RPBE predicts that a palladium film strained to the in-plane lattice constant of bare cubic TaN(100) (remark: the same calculation in r2SCAN+rVV10 missed its lab check on wetting; this method wrongly makes the bulk metal magnetic; includes a change of the substrate itself; a form with a torn or sheared substrate is lower; a soft, vacancy-free slab, unlike the real crystal; the slab's layers can slide, which moves energies by 0.2 eV) has an energy per atom to add ML 3, referenced to strain-free bulk metal of 0.15 eV. r2SCAN gives an O atom (bonded to 3 In and 1 Ga at 1.99 to 2.58 Å) in amorphous indium gallium zinc oxide with an atomic ratio of In:Ga:Zn = 10:1:1 (non-defective cell, melt-quench realization 3) (remark: such values missed their lab check; a learned potential made the glass) a ¹⁷O QCC (C_Q) of 2.51 MHz and an EFG tensor asymmetry of 0.51. transition-state theory on HSE06-D3(BJ)//r2SCAN+rVV10 gives the reaction O-[C2H6ClSi]* + Hf(NMe2)4 → O-Hf(NMe2)3* + [C2H6ClSi]NMe2 (Hf(NMe2)4 = tetrakis(dimethylamido)hafnium) at a full inhibitor layer of dichlorodimethylsilane (bound by SiMe2Cl2 + H* → SiC2H6Cl* + HCl; 2.8 per nm²), less one molecule per cell, on amorphous SiO2 with 4.1 OH per nm² (1.45 nm² cell, gas at 10 Pa) (remark: not checked against measurements; from a constrained structure, not a true saddle; one patch of a glass that a learned potential made; the slab has a lower form; the true top may be higher; with estimated vibrations) a log10(r_net / s⁻¹) per site at 150 °C, competing reactions neglected of -7.2, a log10(r_net / s⁻¹) per site at 250 °C, competing reactions neglected of -6.9 and a log10(r_net / s⁻¹) per site at 350 °C, competing reactions neglected of -6.6. r2SCAN+rVV10 gives AlN with 8.33% cation-site Sc doping in the layered-hexagonal (h-BN-type) phase, layers held planar (relaxed lattice parameters and positions (zero stress), one Al₄₄Sc₄N₄₈ SQS, no configurational averaging) a crystal volume per cation-sublattice site of 19.97 Å3 and a lattice parameter ratio c/a of 1.253. r2SCAN on r2SCAN+rVV10 geometries predicts that an unsupported 2-cation-layer ZrO₂ (101) slab cleaved from the tetragonal P42/nmc phase (indices based on a 3.6 × 3.6 × 5.2 Å unit cell, F substituted for 4 O per 45 Å² on each face, 2 F per O removed) (remark: not checked against measurements; the film left that phase as it relaxed, and what it became depends on the search; the phase may yet survive in DFT) has a slab excess energy over the bulk crystal and isolated HF and H₂O at 0 K, divided by the combined area of both faces of -1.382 J/m^2, an energy with respect to the bulk monoclinic (P21/c) phase and isolated HF and H₂O molecules at 0 K of -901.0 meV per cation, a ΔE per O → 2 F exchange vs. the bare slab (HF in, H₂O out, negative if favorable) of -1.819 eV and a magnitude of the vacuum potential step across the slab of 0.00 eV. r2SCAN+rVV10//rev-vdW-DF2 gives cyclic CCH₂CH₂CH(O)CHCH₂CH₂CH adsorbed on the Ru(0001) surface (remark: the same calculation in rev-vdW-DF2 missed its lab check) an E_f [H₂O(g)/CH₄(g)/H₂(g) reference] of 6.98 eV. transition-state theory on optB88-vdW//r2SCAN+rVV10 predicts that bis(ethylcyclopentadienyl)ruthenium adsorbed on a full inhibitor layer of acetic acid (bound by AcOH + OH* → C2H3O2* + H2O; 5.7 per nm²), less one molecule per cell, on wurtzite CoO(0001) with 5.7 bridging OH per nm² (a model of cobalt's native oxide) (1.40 nm² cell) (remark: not checked against measurements; this method nearly closes the oxide's gap; with estimated vibrations) has an Arrhenius activation energy of molecular desorption at 250 °C of 0.89 eV, a log10 of the molecular desorption rate constant in s⁻¹ at 150 °C of 7.7, a log10 of the molecular desorption rate constant in s⁻¹ at 250 °C of 9.7 and a log10 of the molecular desorption rate constant in s⁻¹ at 350 °C of 11.1. HSE06-D3(BJ)//r2SCAN+rVV10 predicts that the etch step F2(g) → F (on a further Si and a further Si) + F (on a further Si), with the surface's Si-Si and Si-Si parted (the first reaction of F2 near the Si-O back bond of (*O)(*Si)(*SiH)SiH; O inserted in one of its back bonds) on Si(100)-(2×1), with one H on each dimer atom (1.18 nm² cell) (remark: its k-points omit Γ, so the gap may be too wide) has a calculated pre-reaction bandgap of the thin slab with surface states of 2.29 eV, a highest occupied level of the slab relative to the vacuum level before reaction of -5.59 eV, an energy of the lowest unoccupied state of the initial slab, referenced to vacuum of -3.31 eV and a calculated HOMO–LUMO gap of the thin slab with the reaction products adsorbed, including surface states of 1.60 eV. PBEsol gives antipolar orthorhombic (Pbca) HfO2 with Ce on 12.5% of the cation sites, with the dopants filling adjacent cation planes in turn, normal to the polar phase's c axis (Hf₂₈Ce₄O₆₄ supercell, zero stress) a shortest pseudocubic lattice parameter of 5.053 Å, an intermediate-length cell edge in the pseudocubic setting of 5.100 Å and a longest pseudocubic lattice parameter of 5.252 Å. PBE0-D3(BJ) predicts that gaseous RhO2 has a static dipole moment of 0.88 D, an energy of the highest occupied molecular orbital (HOMO) of -7.63 eV, a calculated HOMO-LUMO gap of 3.08 eV, an E_ZPE of 13.0 kJ/mol and a S° at 298 K of 270 J/(mol K). PBEsol predicts that chemical (antisite) disorder in intermetallic Al₃Sc (Pm3̄m, #221) (long-range atomic order 0.49, ordered limit 1, random limit 0) has a typical Sc–Sc nearest-neighbor distance of 2.99 Å, a typical nearest-neighbor distance from Sc to Al of 2.85 Å and a typical Al–Al nearest-neighbor distance of 2.83 Å. B2GP-PLYP-D3(BJ)//ωB97X-D3(BJ) predicts that the gas-phase dissociation BMe3(NH3) → BMe3 + NH3 (remark: not checked against measurements) has a bond dissociation energy (BDE) at 0 K of 0.50 eV. optB86b-vdW on r2SCAN geometries predicts that Al substituting for C (Al_C) in Ti₃SiC₂ (P6₃/mmc, #194) (remark: not checked against measurements) has a dissolution energy of Al with bulk Al and diamond as reference states of 5.50 eV. r2SCAN+rVV10 predicts that the reaction Ru(tmm)(CO)3 → Ru(tmm)(CO)2* + CO* (Ru(tmm)(CO)3 = tricarbonyl(trimethylenemethane)ruthenium) at a full inhibitor layer of trichloro(propyl)silane (bound by Si(nPr)Cl3 → SiC3H7Cl2* + Cl*; 2.0 per nm²), less one molecule per cell, on pristine Cu(111) (A = 1.48 nm² per cell) (remark: the inhibitors move aside, over an unknown barrier) has a Bader atomic charge of the Cu atom taking part in the reaction, at the transition state of 0.13 e, a Bader atomic charge of the Ru atom taking part in the reaction, at the transition state of 0.63 e and a Bader atomic charge of the C atom taking part in the reaction, at the transition state of 0.73 e. PBEsol (partly with r2SCAN force constants) + T-matrix and Boltzmann transport gives Se substituting for N (Se_N) in 2H-AlN (q = +1, defect density 1×10²⁰ cm⁻³, without phonon-carrier scattering, orientational average) (remark: the same calculation in r2SCAN missed its lab check on dopants that give free carriers; the defect's scattering is probably a little low) a lattice thermal conductivity reduction at 300 K of 62 % and an increase in thermal resistivity at 300 K of 5.3 m K/kW. r2SCAN predicts that a Ni interstitial (Niᵢ) in monoclinic HfO₂ (P2₁/c, #14) (charge state +2) has an O Bader charge averaged over 4 atoms located 1.9 Å from the center of the defect of -1.23 e, a Hf Bader charge averaged over 2 atoms located 2.5 Å from the center of the defect of 2.61 e, an O Bader charge averaged over 2 atoms located 2.7 Å from the center of the defect of -1.36 e, a Hf Bader charge averaged over 2 atoms located 3.0 Å from the center of the defect of 2.67 e, an O Bader charge averaged over 2 atoms located 3.1 Å from the center of the defect of -1.36 e and a Hf Bader charge averaged over 2 atoms located 3.3 Å from the center of the defect of 2.66 e. r2SCAN-D4//PBE0-D3(BJ) predicts that the gas-phase reaction SiMe(NMe2)3 → SiHMe(NMe2)2 + MeN=CH2 (remark: not checked against measurements) has a heat of reaction at 298 K (ΔH, negative if exothermic) of 163.3 kJ/mol. r2SCAN+rVV10 predicts that tetrakis(dimethylamido)titanium adsorbed on a full inhibitor layer of butanethiol (bound by BuSH + OH* → C4H9S* + H2O; 2.7 per nm²), less one molecule per cell, on amorphous TiO₂ with 4.1 OH per 100 Å² of surface (A = 1.46 nm² per cell) (remark: not checked against measurements; one patch of a glass that a learned potential made) has a non-dissociative adsorption energy (negative if bound) of -1.58 eV. r2SCAN+rVV10 gives Rh substituting for In (Rh_In) in zincblende InP (F4̄3m, #216) (remark: the spin is unsure) a number of unpaired electrons per defect of charge +2 of 0.0, a number of unpaired electrons per defect of charge +1 of 1 and a m_loc(Rh), q = +1, PAW-sphere projection of 0.39 μ_B. r2SCAN+rVV10 predicts that zinc blende ZnO co-doped with 8.33% Li and 8.33% Ga on the cation sites (relaxed lattice parameters and positions (zero stress), one Zn₄₀Li₄Ga₄O₄₈ SQS, no configurational averaging) has an average Bader charge per Zn atom of 1.28 e, an average Bader charge per Ga atom of 1.90 e, an average Bader charge per Li atom of 0.89 e and an average Bader charge per O atom of -1.30 e. HSE06 predicts that hydrogen substituting for oxygen (H_O) in amorphous InGaZnO₄ generated with a cooling rate of 3 K/ps (mean over 3 sites with 1 In + 1 Ga + 1 Zn around the site) (remark: a learned potential made the glass; not checked against measurements; the RPA puts such levels lower in energy; leaves out sites that trap nothing; some of its traps are shallow in r2SCAN, and may ionise in a larger cell) has a transition level ε(1+/1−) measured down from the CBM of -0.64 eV and a trap depth below E_C of the (+1/-1) level, after any downhill migration hop in each charge state of -0.74 eV. PBE0-D3(BJ)/SMD//B3LYP-D4 predicts that the aqueous hydrolysis of the Si-N bond of Si(OSiH₃)(NH₂)₂-NHSiH₃ (SiON cluster model) assisted by H₃PO₄ (3 added explicit waters, c(etchant) = 1 mol/L, associative path instead of the lowest path located) (remark: this method missed its lab check; ωB97M-V's Si-N barriers are far below those from measured etch rates) has an activation free energy at 25 °C (largest rise from the reactants or any earlier minimum) of 87.1 kJ/mol. LDA predicts that lakargiite (CaZrO₃) has a static k value (at 0 K) of 36.2. LAK on r2SCAN geometries predicts that an O atom (neighbours Ga at 1.81 Å (which has 4 O), Ga at 1.87 Å (4 O), Zn at 1.99 Å (4 O); 3.89 Å from the defect) at interstitial H (charge -1; as H on metal; nearest metals Zn at 1.6 Å, Zn at 1.7 Å, Zn at 2.9 Å, Ga at 3.2 Å and In at 3.5 Å) in amorphous indium gallium zinc oxide with an atomic ratio of In:Ga:Zn = 1:1:4 (remark: such values missed their lab check; a learned potential made the glass; usually not the lowest form at this charge; includes a lasting rearrangement of the glass; the sign means little, as η is near 1) has a ¹⁷O QCC (C_Q) of -4.42 MHz and an EFG tensor asymmetry of 0.89. r2SCAN+rVV10 gives the etch step ClF3(g) → Cl (on 3 Ta) + 3 F (each on 3 Ta) (ClF3 breaking its Cl-F bond) on pristine Ta(110) surface (surface area of 1.23 nm² per cell) a change in zero-point energy from the separated reactants to the product of -0.01 eV. optB88-vdW//rev-vdW-DF2 gives gamma-TiH (P4₂/mmc, #131) (remark: not checked against measurements) a ΔE_f of -0.39 eV/atom. r2SCAN-D4/SMD//B3LYP-D4 gives the aqueous cleavage of the Si-O bond of SiF2-O in the ring SiF2O(SiH2O)2 (a cluster model of strained SiO2) by acid hydrolysis with H3O⁺ (3 additional explicit H₂O, etchant at 1 mol L⁻¹, associative reaction path) (remark: this method missed its lab check; the change with temperature is unreliable; probably too high, as the hydronium must stay beside the bond) a log10 of the Eyring rate constant per bond (s⁻¹) at 80 °C and 1 M etchant of 1.0 and a log10 of the Eyring rate constant per bond (s⁻¹) at 160 °C and 1 M etchant of 1.5. r2SCAN predicts that vacancy-mediated migration of Ru in tungsten carbide WC (P6̄m2, #187) (replacing carbon, with a carbon-site vacancy as its partner) (remark: this method missed its lab check; an upper bound) has a diffusion activation energy at constant vacancy concentration of 2.60 eV. rev-vdW-DF2//r2SCAN+rVV10 predicts that the reaction N-H* + MoO2Cl2 → N-MoO2Cl* + HCl at a full inhibitor layer of 1,2-ethanedithiol (bound by ethanedithiol + NH2* → C2H5S2* + NH3; 3.4 per nm²) on amorphous Si₃N₄ with surface densities of 4.3 NH₂ and 4.3 NH per nm² (A = 1.16 nm² per cell) (remark: not checked against measurements; its edge-sharing tetrahedra may be unusually reactive; one patch of a glass that a learned potential made; the reference layer relaxed to a lower form; the slab has a lower form) has a ΔE‡ relative to the separated reactants of 0.77 eV, a reaction barrier from the adsorbed state of 1.31 eV, a final-state energy with products adsorbed, relative to reactants at infinite separation of 0.44 eV and a ΔE, separated reactants → separated products of 0.46 eV. ωB97M-V//ωB97X-D3(BJ) gives gaseous [ZnF2]2 (name: zinc difluoride dimer) a proportion of Zn 4s character in the extra electron's orbital at the rearranged anion geometry of 69 %, a proportion of F 2p character in the extra electron's orbital at the rearranged anion geometry of 13 %, an attached-electron orbital fraction outside the space of occupied free-atom shells at the rearranged anion geometry of 16 % and an excess-electron orbital RMS radius, rearranged anion of 1.8 Å. PBEsol+SOC + Landauer transport gives the (110) BCC W/(111) FCC Al stack (listed bottom to top, common cell with 14:15 surface unit cells, peak strain 1.6%, successive crystals' close-packed directions rotated 11°) (remark: the same calculation in r2SCAN missed its lab check; an idealized interface) a specific resistance of 2.00 fΩ m², a R̄ (incident from bottom W) of 54.5 %, a mean probability of electron backscattering into the upper Al for incidence from that side of 78.0 % and an area-normalised Landauer conductance, G/A of 0.3319 ×10¹⁵ S/m². r2SCAN predicts that Lu-doped m-Hf₀.₅Zr₀.₅O₂ (P21/c), 6.25 cat% Lu, with 1.56% compensating O vacancies (epitaxial constraint: polar phase (111), biaxial strain 0%, orientation of lowest energy for this phase, 1 SQS, Hf₁₅Zr₁₅Lu₂O₆₃) (remark: not checked against measurements; the monoclinic phase is strongly distorted) has a mean static relative permittivity at constant strain of 25.6, a low-frequency clamped dielectric constant normal to the film, long axis at about 55° and twofold axis at about 55° to the normal, normal within its acute angle of 22.5, an ε_∞ (mean) of 4.63, a smallest principal static relative permittivity, strain-clamped of 16.7, an intermediate principal static dielectric constant at constant strain of 24.2 and a maximum principal value of the clamped static dielectric tensor (constant strain) of 36.1.